DFT results

formula, space group, system, method, net magnetic moment [μB per atom]
intermetallic MnMoCo2Ni4, P4/mmm, 1/1 SL, WC, 0.6
Mg4Co2Zn3Cd3, R-3m, 2 + 2 superlattice, r2SCAN, 0.2
VPt2Ga, P63/mmc, -, r2SCAN, 0.3
intermetallic Fe6AlGa, Pmmm, 3/3 SL, r2SCAN, 1.8
Co2PtNi3, P3m1, -, LDA, 0.9
Am2O2BrCl, P21/m, 2 + 2 superlattice, r2SCAN, 2.0
AgFeCl3I, P1, -, LDA+U, 0.8
intermetallic MoRh2Al3, P4/mmm, -, MGGAC, 0.1